Simulation summary

Ga2NiS4 [C2, monoclinic], T = 600 K / r2SCAN / 50% quantile of the κL-weighted phonon frequency distribution for a 100 nm grain size: 63 cm⁻¹ / 90% quantile of the κL-weighted phonon frequency distribution for a 100 nm grain size: 129 cm⁻¹
BiBaSe2F [P4/nmm, tetragonal], p-type transport / r²SCAN with spin–orbit coupling (remark: The undoped crystal's own electrons and holes change the coefficient by 10 μV/K or more up to 10¹⁹ per cm³ at 600 K and up to 10²⁰ at 900 K, and the second set's often at heavier doping and lower temperature too. Those values, of which some even have their sign reversed, hang on the gap, and on giving electrons and holes the same relaxation time. r2SCAN usually makes a gap too narrow. HSE06 gives these bands a gap of 0.54 eV) / Seebeck coefficient α for a doping density of 1e+18/cm³ at room temperature: 542 uV/K / Seebeck coefficient α for a doping density of 1e+19/cm³ at room temperature: 347 uV/K / Seebeck coefficient α for a doping density of 1e+20/cm³ at room temperature: 158 uV/K / Seebeck coefficient α for a doping density of 1e+21/cm³ at room temperature: 64 uV/K
Y2SrS4 [Cmcm, orthorhombic], p-type transport / r²SCAN with spin–orbit coupling / Seebeck coefficient α for a doping density of 1e+18/cm³ at 600 K: 647 uV/K / Seebeck coefficient α for a doping density of 1e+19/cm³ at 600 K: 449 uV/K / Seebeck coefficient α for a doping density of 1e+20/cm³ at 600 K: 259 uV/K / Seebeck coefficient α for a doping density of 1e+21/cm³ at 600 K: 110 uV/K
Zn3Sn2O7 [Cmc21], at 300 K / r2SCAN / intragrain lattice thermal conductivity along a for a grain size of 100 nm: 3.0 W/(m·K) / intragranular κ_lat along the b axis (grain size 100 nm): 3.9 W/(m·K) / lattice thermal conductivity κL of an individual 100 nm crystallite along the c axis: 4.1 W/(m·K)
CsH2AsO4 [Fdd2] / r2SCAN / refractive index for light polarized along the a axis: 1.549 / index of refraction for b-polarized light: 1.571 / refractive index nc (E ∥ c): 1.540; vs observed: CsH2AsO4 (I-42d): refractive index 1.57 (single crystal, in the basal plane), refractive index 1.532 (single crystal, along c)
ordered Hf0.5Zr0.5O2 [I41md, tetragonal] / r2SCAN / calculated band-gap energy: 4.34 eV
Ag2AsOF5 [Imm2, orthorhombic] / r2SCAN (remark: has imaginary modes; without LO-TO splitting) / maximum zone-center phonon frequency (no LO-TO splitting): 812 cm⁻¹
IrBiP [P21/c], electrons / r²SCAN with spin–orbit coupling (remark: The undoped crystal's own electrons and holes change the coefficient by 10 μV/K or more up to 10¹⁸ per cm³ at 300 K, up to 10¹⁹ at 600 K and up to 10²⁰ at 900 K, and the second set's often at heavier doping and lower temperature too. Those values, of which some even have their sign reversed, hang on the gap, and on giving electrons and holes the same relaxation time. r2SCAN usually makes a gap too narrow. HSE06 gives these bands a gap of 0.44 eV) / Seebeck coefficient α for a doping density of 1e+18/cm³ at 600 K: 3 uV/K / Seebeck coefficient α for a doping density of 1e+19/cm³ at 600 K: -139 uV/K / Seebeck coefficient α for a doping density of 1e+20/cm³ at 600 K: -187 uV/K / Seebeck coefficient α for a doping density of 1e+21/cm³ at 600 K: -72 uV/K
Ag3VO4 [C2/c] / r2SCAN / αe: 2.25 / electron polaron binding energy: 78 meV / electron-polaron mass m_pol: 2.4 m_0 / hole Fröhlich coupling constant: 2.16 / polaron binding energy Ep (holes): 75 meV / hole polaron effective mass: 2.1 m_0
SnHgCu2Te3S [Cm, monoclinic] / r²SCAN with spin–orbit coupling (remark: The undoped crystal's own electrons and holes change the coefficient by 10 μV/K or more up to 10²⁰ per cm³ at 300 K, up to 10²⁰ at 600 K and up to 10²⁰ at 900 K, and the second set's often at heavier doping and lower temperature too. Those values, of which some even have their sign reversed, hang on the overlap, and on giving electrons and holes the same relaxation time. r2SCAN can close a real gap. HSE06 gives these bands a gap of 0.25 eV) / ratio of electrical conductivity to relaxation time along the highest-conductivity axis at room temperature without doping: 5.1 ×10¹⁸ per Ω m s / ratio of electrical conductivity to relaxation time along the highest-conductivity axis at 600 K without doping: 6.9 ×10¹⁸ per Ω m s / ratio of electrical conductivity to relaxation time along the highest-conductivity axis at 900 K without doping: 10 ×10¹⁸ per Ω m s / σ2/τ (undoped, 300 K): 4.5 ×10¹⁸ per Ω m s / σ2/τ (undoped, 600 K): 6.0 ×10¹⁸ per Ω m s / σ2/τ (undoped, 900 K): 8.5 ×10¹⁸ per Ω m s
Y3FeAlS7 [P63] / r²SCAN and HSE06 / maximum longitudinal piezoelectric modulus e: 0.97 C/m² / longitudinal d_max: 11.0 pC/N / highest shear-mode piezoelectric charge coefficient: 11.2 pC/N / absolute value of the hydrostatic piezoelectric modulus dh: 5.5 pC/N / maximum longitudinal g coefficient: 73.9 mV m/N / largest squared electromechanical coupling coefficient for thickness vibration: 5.8 %
K2NiF4-type MgK2F4, T = 300 K / r2SCAN / 50% quantile of the κL-weighted phonon frequency distribution: 84 cm⁻¹ / 90% quantile of the κL-weighted phonon frequency distribution: 356 cm⁻¹
InPdCa [Pnma, orthorhombic] / r2SCAN / unscreened plasma frequency: 4.4 eV / ⟨v_F²⟩^(1/2): 0.61 ×10⁶ m/s / density of states at the Fermi level for both spins: 0.44 per eV per atom / EPC constant λ: 0.30 / λtr: 0.30 / λtr-weighted median phonon energy: 10 meV
NaS2 [I-42d, tetragonal] / r2SCAN / distance between nearest sulfur atoms: 2.06 Å / distance between the nearest sodium and sulfur atoms: 2.83 Å
SrGe4O9 [P321], holes / r²SCAN with spin–orbit coupling (remark: The holes are so heavy that they may hop rather than move in bands, which the calculation assumes) / max. power factor/τ (T = 300 K): 15 ×10¹⁰ W/(m K² s) / max. power factor/τ (T = 600 K): 12 ×10¹⁰ W/(m K² s) / max. power factor/τ (T = 900 K): 11 ×10¹⁰ W/(m K² s)
PtSrBaO3 [C2/m, monoclinic] / r2SCAN / rms vibrational amplitude of barium along a single axis at T = 0 K: 0.035 Å / rms vibrational amplitude of strontium along a single axis at T = 0 K: 0.041 Å / rms vibrational amplitude of platinum along a single axis at T = 0 K: 0.028 Å / rms vibrational amplitude of oxygen along a single axis at T = 0 K: 0.065 Å
Al3BC [P63/mmc, hexagonal], free carriers (electrons) / r²SCAN with spin–orbit coupling (remark: The undoped crystal's own electrons and holes change the coefficient by 10 μV/K or more up to 10¹⁹ per cm³ at 900 K, and the second set's often at heavier doping and lower temperature too. Those values hang on the gap, and on giving electrons and holes the same relaxation time. r2SCAN usually makes a gap too narrow. HSE06 gives these bands a gap of 0.99 eV) / Seebeck coefficient α for a doping density of 1e+18/cm³ at room temperature: -442 uV/K / Seebeck coefficient α for a doping density of 1e+19/cm³ at room temperature: -249 uV/K / Seebeck coefficient α for a doping density of 1e+20/cm³ at room temperature: -92 uV/K / Seebeck coefficient α for a doping density of 1e+21/cm³ at room temperature: -31 uV/K
AgPS3 [C2/m, monoclinic] / r2SCAN / frequency-pressure slope of the highest phonon mode: 8.4 cm-1/GPa / Gruneisen parameter of the highest phonon mode: 0.19 / smallest Gruneisen parameter of phonon modes at 50 cm-1 and above: -1.1 / elastic bulk modulus: 14 GPa
alpha-Sm2S3 [Pnma, orthorhombic] / r2SCAN / mean Sm on-site force constant: 127 N/m / mean S on-site force constant: 107 N/m
YSe2 [P21/c, monoclinic] / HSE06 with spin–orbit coupling / ratio of electrical conductivity to relaxation time along the highest-conductivity axis at room temperature without doping: 0.00021 ×10¹⁸ per Ω m s / ratio of electrical conductivity to relaxation time along the highest-conductivity axis at 600 K without doping: 0.10 ×10¹⁸ per Ω m s / ratio of electrical conductivity to relaxation time along the highest-conductivity axis at 900 K without doping: 0.96 ×10¹⁸ per Ω m s / σ2/τ (undoped, 300 K): 0.00011 ×10¹⁸ per Ω m s / σ2/τ (undoped, 600 K): 0.057 ×10¹⁸ per Ω m s / σ2/τ (undoped, 900 K): 0.56 ×10¹⁸ per Ω m s
CaMnOSe [Cmc21] / r²SCAN and HSE06 / static dielectric constant κ: 9.9
NiMgO2 [P4/mmm, tetragonal] / PBEsol+U / frequency of the most intense IR-active phonon: 390 cm⁻¹ / absolute infrared intensity of the most intense band: 1449 km/mol / IR intensity summed over all modes: 2295 km/mol / maximum polar-mode LO frequency ωLO: 634 cm⁻¹
InBr3 [C2/m], at 600 K / r²SCAN+rVV10 / intragrain lattice thermal conductivity along a for a grain size of 100 nm: 0.89 W/(m·K) / intragranular κ_lat along the b axis (grain size 100 nm): 0.86 W/(m·K) / lattice thermal conductivity κL of an individual 100 nm crystallite along the c axis: 0.34 W/(m·K)
Li8N2Se [I41md, tetragonal] / r2SCAN (remark: signs depend on the cell's orientation) / d15: 17.1 pC/N / d31: 2.5 pC/N / d33: -2.5 pC/N